First-principles data

PtCuAl₃ [P3m1], neutral vacant platinum site (VPt), vs. pure elements, 30 atoms/cell by optB88-vdW (remark: doubtful: it includes the strain energy of another functional's geometry) => formation enthalpy 2.9 eV
FePtPdNi [Pmmm] by LDA (remark: doubtful: it includes the strain energy of another functional's geometry) => enthalpy of formation -0.1 eV per atom
Cu₂AlGaSe₄ [I-4] by r2SCAN => theoretical bandgap energy 1.0 eV [observed: CuAl0.5Ga0.5Se2 (alloy): band gap = 2.21 eV (single crystal, 10 K, from A exciton series, wavelength-modulated reflectivity)]
Hf4AgIn [C2/m], (100) surface, 5.8 Å film by rSCAN => WF 3.9 eV
Zr₂GeSiO₈ [I-4] by MACE-MPA-0 (machine-learned potential) => volume per atom 11 Å³/atom
InAlGa2S6 [Cm] by HSE06@PBE => theoretical E_g^dir 2.585 eV
WMoS₄ [Cmmm] by PBEsol => enthalpy of formation -0.5 eV per atom
(010)-oriented W₂MoSi₆ surface [Fmmm], t_film = 3.9 Å by r2SCAN => WF 4.6 eV